Simulation summary

HISS gives an As dangling bond (backed by one Al, one Ga and one In) near the interface of Al2O3 on As-terminated In0.5Ga0.5As(001) (1.0 Å into the In0.5Ga0.5As from interface 2, the lower As-terminated (001) face of In0.5Ga0.5As against Al2O3, total charge -1, reaction: As-H + H in a bond of the channel → bare As + H2) (remark: one path at one site in one model; the bonds that change differ from those named; an end point may not be fully relaxed; the products have a lower arrangement; not checked against measurements) an energy of the transition state relative to the final state of 0.70 eV and a reaction energy, ΔE of 0.50 eV.
HSE06-D3(BJ)//r2SCAN+rVV10 gives the etch step (*O)3SiCl + HF(g) + H2O(g) → (*O)2SiClF + *OH + H2O(g) (HF breaking the Si-O back bond, with H2O as the proton's relay) on (101)-oriented SiO2 in the alpha-cristobalite phase with 4.9 surface Cl atoms per nm² (1.63 nm² slab model) (remark: r2SCAN+rVV10 missed its lab check on barriers; the product is barely a minimum) a transition-state energy relative to the adsorbed products of 0.00 eV.
r2SCAN+rVV10 predicts that the etch step (*Ge)GeF3 + *Ge-F → *Ge + *Ge + GeF4(g) (GeF4 leaving, with a neighbour's F; once the site has reacted with 2 F2) on F-terminated Ge(110) (one F per surface Ge atom) (1.36 nm² slab model) (remark: this method missed its lab check on barriers; may include the relief of strain in an etched pit; other bonds change too) has a transition-state energy relative to the adsorbed products of 0.09 eV.
rev-vdW-DF2//r2SCAN+rVV10 gives the etch step (*Si)2(*SiH)SiF + HF(g) + H2O(g) → (*Si)(*SiH)SiF2 + *SiH + H2O(g) (HF breaking the Si-Si back bond, with H2O as the proton's relay; doped with P; P in place of a subsurface Si, two bonds from the site) on H-Si(100) surface (2×1, 1 H on each dimer atom) (1.18 nm² slab model) (remark: r2SCAN+rVV10 missed its lab check on barriers; for very heavy doping, and the dopant's effect is uncertain by about 0.1 eV) a transition-state energy relative to the adsorbed products of 0.89 eV.
RPBE//r2SCAN+rVV10 predicts that the etch step (*N)SiF3 + HF(g) + HF(g) → *NH + HF(g) + SiF4(g) (HF breaking the last Si-N back bond, with a second HF as the proton's relay; once the site has reacted with 2 HF; the site also has a dative bond) on β-Si3N4(0001) with 6.0 NH2 and 6.0 NH per nm² (1.50 nm² cell) (remark: r2SCAN+rVV10 missed its lab check on barriers; a higher saddle may lie on the way; a lower path may exist; the reference surface relaxed to a lower form; the saddle covers only a later part of the step; the saddle covers only part of the step) has an E_TS − E_products(ads) of 2.51 eV.
DFT-HSE06 predicts that C adatom over second-layer C, dangling bond backed by three Si, near the SiO2 interface on polar 4H-SiC (0.5 Å into the amorphous SiO2 from interface 1, the Si face, (0001), of 4H-SiC against SiO2, total charge 0, reaction: among the atoms of C• + H2O, a step that breaks Si-C and O-H and forms C-H) (remark: one path at one site in one model; a more direct path may be much lower; not checked against measurements) has an energy of the transition state relative to the final state of 3.22 eV.
DFT-r2SCAN gives a near-interface Ge dangling-bond defect backed by one Ge and two Si at SiO2 on relaxed Si0.5Ge0.5(001) (0.9 Å into the Si0.5Ge0.5 from interface 1, total charge 0, reaction: Ge• + NH3 → Ge-NH2 + H) (remark: one path at one site in one model; the bonds that change differ from those named; the released atom ends up bonded, not free; not checked against measurements) an energy of the transition state relative to the final state of 0.09 eV.
DFT-r2SCAN predicts that a dangling bond of Si3≡Si• type near the Si(001)/HfO2 interface (0.7 Å into the Si from interface 2, the lower (001) face of Si against HfO2, total charge 0, reaction: Si• + HF → Si-F + H) (remark: one path at one site in one model; the released atom ends up bonded, not free; more than one step, with one saddle converged; a carrier stays in the bands, so the reacting atoms have another charge; not checked against measurements) has an energy of the transition state relative to the final state of 0.97 eV.